DFT results

GGA-PBE gives InAl2P3 (P3m1) (fixed InAl2As3 cell) a C33 of 104.5 GPa, a C44 of 33.73 GPa, a ν_VRH of 0.160, a longitudinal acoustic velocity (polycrystalline average) of 5.682 km s⁻¹, an aggregate shear-wave velocity VS of 3.615 km s⁻¹ and a θD from the mean sound velocity of 402.5 K.